1. wurtzite gallium mononitride in P63mc, hexagonal, (Zn_Ga + Zn_Ga) complex, charge -1, spin 1/2, about Cs symmetry, nucleus: Ga with 4 N at 1.92 to 1.95 Å, 1.92 Å from the atom with the most spin: DD-PBE0 on HSE06 geometries (remark: the isotropic part lacks core polarization) isotropic hf interaction constant a of ⁶⁹Ga -78.8 MHz, ⁶⁹Ga anisotropic hyperfine parameter b (A∥ = a + 2b) -1.57 MHz
2. β-gallium sesquioxide, (S_O + C_O) complex, charge +1, spin 1/2, on the O site with 3 Ga at a mean 1.91 Å and the O site with 3 Ga at a mean 1.91 Å, about C1 symmetry, nucleus: Ga with 5 O at 1.92 to 2.02 Å, 2.64 Å from the atom with the most spin: DD-PBE0 on HSE06 geometries (remark: this charge is never the stable one; the isotropic part lacks core polarization) isotropic hf interaction constant a of ⁶⁹Ga 32.2 MHz, ⁶⁹Ga anisotropic hyperfine parameter b (A∥ = a + 2b) 7.40 MHz